Ru(0001)-(2×2) with 0.25 ML of O in hcp sites, C atom (bonded to 3 H and O; one of 3 alike) of intact adsorbed Si(nPr)(OMe)3, coverage 0.57 per nm²
functional: r2SCAN+rVV10
C–H bond length: 1.09 Å
C–O bond length: 1.46 Å
height along the surface normal, measured from the adsorbate-free slab's topmost heavy atom: 1.9 Å

carbon-doped cubic BN (space group F-43m), 3.12% N-site substitution, 2.7×10²¹ cm⁻³, periodic array of neutral dopants, at the undoped r2SCAN lattice, site symmetry -43m, no spin-orbit coupling
functional: DFT-r2SCAN
remark: the same calculation in HSE06 missed its lab check; another form is close in energy, and other methods may prefer it
free-hole optical mass m_opt: 0.782 m_0
unscreened plasma energy ħω_p: 2.17 eV

reaction Ir(MeCp)(cod)* + O* → Ir(cyclo[CCH2CH2CHCHCH2CH2CH])(MeCp)* + OH* on Ir(111) precovered with 5.0 O per nm², 1.61 nm² cell, cod: 1,5-cyclooctadiene
functional: r2SCAN+rVV10//rev-vdW-DF2
remark: the same calculation in rev-vdW-DF2 missed its lab check on clean surfaces' barriers
barrier height from the separately adsorbed reactants: 1.02 eV

antipolar orthorhombic (Pbca) HfO2 with La on 6.25% of the cation sites and Ta on 6.25% of the cation sites, clamped to the polar phase's (001) plane at 0% biaxial strain, in its own lowest orientation, one quasi-random Hf28La2Ta2O64 cell
functional: r2SCAN+rVV10
effective coordination number of O: 3.3
average bond length of O: 2.133 Å

Hf0.5Zr0.5O2 with the tetragonal P42/nmc structure, clamped to the polar phase's (011) plane at 0% biaxial strain, in its own lowest orientation, one quasi-random Hf16Zr16O64 cell
functional: DFT-PBEsol
remark: the same calculation in r2SCAN+rVV10 missed its lab check
ΔE relative to the polar Pca2_1 film: 55.9 meV per formula unit

W(NtBu)2(NMe2)2 adsorbed on hydroxylated bixbyite In2O3(111), with 3.4 bridging OH per nm², coverage 0.56 per nm², intact
functional: r2SCAN+rVV10
remark: a bond of the surface opens
shortest N(adsorbate)-In(surface) bond length: 2.46 Å
shortest W(adsorbate)-O(surface) bond length: 2.09 Å
shortest O-H···N hydrogen bond length, from surface H to acceptor N: 2.15 Å
largest Δr(W–N) upon adsorption: 0.182 Å
largest Δr(C–N) upon adsorption: 0.029 Å

polar orthorhombic (Pca21) Hf0.5Zr0.5O2 with Ga on 3.12% of the cation sites and P on 3.12% of the cation sites, stress-free, one quasi-random Hf15Zr15GaPO64 cell, uniform polarization reversal with the polar and spacer layers swapping roles
functional: r2SCAN+rVV10
remark: this method missed its lab check; another path to the same state is lower; real films switch at far lower fields
intrinsic E_c from the steepest slope of the path (forward): 25.6 MV/cm
intrinsic coercive field from the maximum slope of the switching path, backward: 23.2 MV/cm

an extra Bi atom in amorphous TiB2, relaxed from the largest voids, mean over sites
functional: DFT-r2SCAN
remark: a learned potential made the glass
electrons lost by Bi at the lowest-barrier hop's transition state (Bader analysis): 0.07 e
QTAIM atomic volume of Bi at the saddle point of the hop with the smallest migration barrier: 21.9 Å^3
magnetic moment of Bi at the saddle point of the lowest-barrier hop: 0 μB
distance from Bi to its nearest atom at the easiest hop's saddle: 2.28 Å

clean Si0.5Ge0.5(001)-2×1, band of the wag of SiH2 bonded to C and Si (mixed with the Si-C stretch of CH3 bonded to Si; rock of CH3 bonded to Si; one mode per cell) at the reacting site after the step SiH3CH3(g) → SiH2CH3* + H* (at the two atoms of one dimer (bare Si and bare Si)), 2.5 nm² cell
functional: r2SCAN+rVV10
remark: the product may have lower forms
contrib. of named motion to band: 39 %

Si, Au on a lattice site neighboring a vanadium interstitial defect, net spin 1 μB at charge +1 and 2 μB at charge 0
functional: DFT-HSE06
remark: may be a broken-symmetry spin state; from an extrapolated curve; such barriers missed their lab check, and real ones can be far lower
ΔE_b for hole capture, q = 0 (classical, from potential energy curves along the configuration coordinate): 0.12 eV

amorphous SiO2 surface carrying 4.1 × 10¹⁴ OH/cm², band of the O-H stretch of hydrogen-bonded OH bonded to Si (one mode per cell) at the reacting site before the step O-H* + O-HfBr3* → (O)2HfBr2* + HBr (earlier: HfBr4 binds at O-H and loses Br as HBr), 1.5 nm² cell
functional: rev-vdW-DF2
remark: not checked against measurements; one small patch, and a learned potential made the glass
IR intensity per cell from the dynamic dipole normal to the surface: 25 km/mol

Ge(100)-(2×1), with one OH and one H on each dimer, and every OH on the same side of the row, Cl atom (bonded to Mo; one of 2 alike) of intact adsorbed MoO2Cl2, coverage 0.78 per nm²
functional: HSE06 ΔSCF on r2SCAN+rVV10 geometries
remark: its lab check passed, but had no case like this; less sure, as electrons probably drifted into a level that the hole pulls down
binding energy E_b of the chlorine 2p3/2 level with respect to the vacuum level of the surface without adsorbates (calibrated to one measured line): 203.68 eV

ordered Hf0.5Zr0.5O2 (Pc), La_{Zr}, polar orthorhombic phase, Hf and Zr in alternate (001) planes, charge +1, spin 1, about C1 symmetry, nucleus: Hf with 7 O at 2.02 to 2.27 Å, 8.31 Å from the atom with the most spin
functional: PBEsol on HSE06 geometries
remark: a lower, rearranged state exists; the defect's images may have set the spin's place
integrated spin magnetization in the atom's Voronoi volume: 0.007 electrons

aqueous-phase reaction of H3PO4, aided by H3O⁺, with the silicon nitride model compound Si(NHSiH3)2(OH)-NHSiH3 to break the Si–N bond, 3 further explicit waters, etchant at 1 mol/L, its parts already together, an alternative to the lowest path found, associative path
functional: LC-ωPBE-D3(BJ)/SMD//B3LYP-D4
remark: this method missed its lab check; ωB97M-V's Si-N barriers are far below those from measured etch rates
ΔG‡(25 °C, largest rise from reactants or any earlier minimum): 49.3 kJ/mol

polar orthorhombic ZrO2 (space group Pca2₁), clamped to the polar phase's (011) plane at 0% biaxial strain, in its own lowest orientation
functional: r2SCAN+rVV10
V/N_cation: 33.90 Å^3
mean in-plane stress (tensile positive): -0.1 GPa

additional germanium atom in the amorphous Ta50N32O18 matrix, relaxed from the largest voids, mean over sites
functional: DFT-r2SCAN
remark: a learned potential made the glass
electrons lost by Ge at the lowest-barrier hop's transition state (Bader analysis): 0.18 e
QTAIM atomic volume of Ge at the saddle point of the hop with the smallest migration barrier: 17.2 Å^3
magnetic moment of Ge at the saddle point of the lowest-barrier hop: 0 μB
distance from Ge to its nearest atom at the easiest hop's saddle: 1.99 Å

amorphous In-Ga-O with In:Ga = 1:2, O atom (neighbours Ga at 1.91 Å (which has 4 O), Ga at 1.92 Å (4 O), In at 2.26 Å (5 O); 1.64 Å from the defect) at an O vacancy (charge +2; the missing O was bonded to 3 Ga; nearest metals Ga at 1.9 Å, Ga at 2.1 Å, Ga at 2.4 Å, Ga at 3.1 Å and In at 3.3 Å)
functional: LAK ΔSCF on r2SCAN geometries
remark: not checked against measurements; a learned potential made the glass; without the cell's charged background, about 0.2 eV higher per unit of positive charge
core-electron binding energy shift ΔCEBE of O 1s from the O mean in the defect-free film: 0.86 eV

amorphous Ga-Zn-O with Ga:Zn = 1:1, Zn atom (bonded to 5 O at 1.91 to 2.28 Å), defect-free, quenched sample 6
functional: HSE06 on r2SCAN geometries
remark: such values missed their lab check; a learned potential made the glass; the sign means little, as η is near 1
C_Q (e²qQ/h) of ⁶⁷Zn: 13.5 MHz

amorphous In-Ga-O with In:Ga = 1:5, Ga atom (bonded to 5 O at 1.83 to 2.19 Å), defect-free, quenched sample 3
functional: DFT-r2SCAN
remark: such values missed their lab check; a learned potential made the glass
C_Q(⁷¹Ga): 18.2 MHz
EFG asymmetry parameter η: 0.73

non-crystalline In–Ga–Zn oxide with [In]:[Ga]:[Zn] = 3:2:1, O atom (bonded to 1 In, 2 Ga and 1 Zn; 3.28 Å from the defect) at an O vacancy (charge 0; the missing O was bonded to 2 In, 1 Ga and 1 Zn; nearest metals Ga at 1.5 Å, In at 2.1 Å, In at 2.6 Å, Zn at 2.9 Å and Zn at 3.0 Å)
functional: LAK on r2SCAN geometries
remark: such values missed their lab check; a learned potential made the glass
¹⁷O NMR quadrupolar coupling parameter C_Q: 1.46 MHz

amorphous In-Zn-O with In:Zn = 1:2, Zn atom (with a share of the trapped electrons; neighbours O at 1.96, 1.99 and 2.02 Å; nearest metal Zn at 2.49 Å; 4.01 Å from the defect) at interstitial H (charge -1; as a hydroxyl; nearest metals Zn at 2.5 Å, Zn at 2.6 Å, Zn at 2.6 Å, In at 2.7 Å and In at 2.7 Å)
functional: LAK on r2SCAN geometries
remark: such values missed their lab check; a learned potential made the glass; it may ionize in a larger cell; metals trap two of the electrons, and in HSE06 such forms are almost never as stable as charge +1; includes a lasting rearrangement of the glass
C_Q (e²qQ/h) of ⁶⁷Zn: -14.3 MHz
EFG asymmetry parameter η: 0.75

cyclo-[CH(SiH)CHCHCHCH] on Si-terminated Mo5Si3(110)
functional: rev-vdW-DF2
q_ads (Bader): -1.06 e
adsorption-induced work function change at a coverage of one adsorbate per 1.01 nm²: -0.55 eV
ω_max of the adsorbate (harmonic): 3096 cm⁻¹

Al(N(CH3)2)2(CH3)* on Al3Ti(110) (Al-terminated)
functional: detailed balance with unit sticking on optB88-vdW//rev-vdW-DF2
remark: the same calculation in rev-vdW-DF2 missed its lab check on binding energies
log10(k_d/s⁻¹) for desorption at 300 °C: -2.3
log10(k_d/s⁻¹) for desorption at 400 °C: 1.0

monoclinic ordered In0.125Al0.875N (Cm), Pt_{Al}, an ordered alloy, on the 2a site with 4 N neighbours at a mean 1.91 Å
functional: DFT-HSE06
distance between Pt and its nearest neighbor N in the +2 charge state: 1.97 Å
off-centre displacement of the Pt atom at charge +2: 0.01 Å
distance between Pt and its nearest neighbor N in the +1 charge state: 1.99 Å
off-centre displacement of the Pt atom at charge +1: 0.02 Å
distance between Pt and its nearest neighbor N in the 0 charge state: 2.11 Å
off-centre displacement of the Pt atom at charge 0: 0.06 Å